First-principles data

At the r2SCAN+rVV10 level, BaSrZrSnO6 [F-43m] shows a calculated band gap of 5.14 eV.
According to DFT-HSE06, monoclinic Sr₂CdWO₆ has a calculated band gap of 4.69 eV.